Crystal	System	Theory	Remark	Reaction energy with each species adsorbed separately [eV]
reaction Ru(C6H6)(tmm)* + O* → Ru(cyclo[CCHCHCHCHCH])(tmm)* + OH* on Ru(0001)	tmm: trimethylenemethane	RPBE//rev-vdW-DF2	this method puts whole depositions too far uphill	-1.28